First-principles data

gaseous Mo(EtCp)(CO), name: carbonyl(ethylcyclopentadienyl)molybdenum; ωB97M-V//ωB97X-D3(BJ); Mo 4d weight in the hole orbital created by vertical ionization 71 %; C 2p weight in the hole orbital created by vertical ionization 15 %; O 2p weight in the hole orbital created by vertical ionization 11 %; r_rms (ionized orbital, vertical ionization) 1.7 Å
gaseous Mo(O)H, name: hydridooxomolybdenum; ωB97M-V//ωB97X-D3(BJ); Mo 4d weight in the hole orbital created by vertical ionization 36 %; Mo 5s weight in the hole orbital created by vertical ionization 36 %; O 2p weight in the hole orbital created by vertical ionization 18 %; weight of the vertical-ionisation hole orbital outside the span of the occupied free-atom shells 10 %; r_rms (ionized orbital, vertical ionization) 1.6 Å
gaseous MoCpMe2, name: (cyclopentadienyl)dimethylmolybdenum; ωB97M-V//ωB97X-D3(BJ) (remark: a ground state's spin is unsure); Mo 4d weight in the hole orbital created by vertical ionization 69 %; C 2p weight in the hole orbital created by vertical ionization 20 %; H 1s weight in the hole orbital created by vertical ionization 5 %; r_rms (ionized orbital, vertical ionization) 1.6 Å
gaseous MoCl5(SMe2), name: pentachloro(dimethyl sulfide)molybdenum; ωB97M-V//ωB97X-D3(BJ); Mo 4d weight in the hole orbital created by vertical ionization 60 %; Cl 3p weight in the hole orbital created by vertical ionization 37 %; r_rms (ionized orbital, vertical ionization) 1.7 Å
gaseous Mo(NH2), name: amidomolybdenum; ωB97M-V//ωB97X-D3(BJ) (remark: a structure keeps a stray imaginary mode); Mo 4d weight in the hole orbital created by vertical ionization 50 %; N 2p weight in the hole orbital created by vertical ionization 43 %; weight of the vertical-ionisation hole orbital outside the span of the occupied free-atom shells 7 %; r_rms (ionized orbital, vertical ionization) 1.7 Å
gaseous MoF3Cl, name: chlorotrifluoromolybdenum; ωB97M-V//ωB97X-D3(BJ); Mo 4d weight in the hole orbital created by vertical ionization 63 %; F 2p weight in the hole orbital created by vertical ionization 18 %; Cl 3p weight in the hole orbital created by vertical ionization 14 %; weight of the vertical-ionisation hole orbital outside the span of the occupied free-atom shells 5 %; r_rms (ionized orbital, vertical ionization) 1.4 Å
gaseous Mo(C6H6)(CO)2, name: (benzene)dicarbonylmolybdenum; ωB97M-V//ωB97X-D3(BJ); Mo 4d weight in the hole orbital created by vertical ionization 74 %; C 2p weight in the hole orbital created by vertical ionization 12 %; O 2p weight in the hole orbital created by vertical ionization 10 %; r_rms (ionized orbital, vertical ionization) 1.7 Å
gaseous MoO(Me-amd)2, name: bis(N,N'-dimethylacetamidinato)oxomolybdenum; ωB97M-V//ωB97X-D3(BJ); Mo 4d weight in the hole orbital created by vertical ionization 91 %; r_rms (ionized orbital, vertical ionization) 1.4 Å
gaseous Mo(NH2)4, name: tetraamidomolybdenum; ωB97M-V//ωB97X-D3(BJ); Mo 4d weight in the hole orbital created by vertical ionization 87 %; H 1s weight in the hole orbital created by vertical ionization 11 %; r_rms (ionized orbital, vertical ionization) 1.3 Å
gaseous MoCl3(NMe2), name: trichloro(dimethylamido)molybdenum; ωB97M-V//ωB97X-D3(BJ); Mo 4d weight in the hole orbital created by vertical ionization 58 %; Cl 3p weight in the hole orbital created by vertical ionization 30 %; N 2p weight in the hole orbital created by vertical ionization 7 %; r_rms (ionized orbital, vertical ionization) 1.8 Å